compound; theory; remark; result
*SiClOCH(CH2N(CH3)2)(CH3) → *SiOCH(CH2N(CH3)2)(CH3) + *Cl on NiSi(111) (Ni/Si-term.); RPBE//rev-vdW-DF2; -; reaction barrier measured from the adsorbed reactant 0.55 eV
the reaction AlH2(N(CH3)2)* → AlH(N(CH3)2)* + H* on Al/Rh-terminated RhAl(110); optB88-vdW//rev-vdW-DF2; the same calculation in rev-vdW-DF2 missed its lab check; "reaction barrier measured from the adsorbed reactant 0.04 eV; transition-state energy referenced to the vapor-phase reactant -2.98 eV"
Al–F bond cleavage in adsorbed AlF on W(110), leaving Al* and F*; RPBE//rev-vdW-DF2; -; "reaction barrier measured from the adsorbed reactant 1.30 eV; transition-state energy referenced to the vapor-phase reactant -1.11 eV"
MoOF* dissociation to MoO* + F* at the (110) surface of molybdenum; RPBE//rev-vdW-DF2; -; reaction barrier measured from the adsorbed reactant 0.91 eV